DFT results

compound	symmetry	case	functional	remark	result	experimental value
As4Al2NSb5	Pm	-	v2-sregTM	-	D(E) averaged from about 0.4 eV below to about 0.4 eV above EF 0.256 states/eV per atom	-
SrCl2	Pnnm, No. 58	-	GW (G₀W₀@PBE)	-	calculated minimum direct band gap 7.995 eV	SrCl2 (Fm-3m): band gap 7.5 eV
C5FeO5	C2/c	-	rev-vdW-DF2	doubtful: it includes the strain energy of another functional's geometry	formation energy per atom -0.74 eV per atom	-
Ag5Cu3	P2/m, No. 10	-	PBEsol	-	calculated E_gap 0.00 eV	-
ordered Si0.5Sn0.5	P-3m1, No. 164	-	evGW@r2SCAN	doubtful	calculated minimum direct band gap 0.853 eV	-
PS2	C2/m, No. 12	-	HSE06+D3	-	density 2.457 g/cm³; avg. NN distance rNN 2.069 Å; lattice parameter a 12.30 Å; b lattice parameter 3.515 Å; c 6.576 Å; conventional-cell β 115.3 deg	-
scheelite-type SrWO4	-	+1.5% shear strain between [001] and [100]	vdW-DF	-	electron effective mass 2.55 m0	-
RhNi3Pd2	P4/mmm, No. 123	-	MACE-MPA-0 (machine-learned potential)	without LO-TO splitting	ω_max(Γ) 223 cm-1	-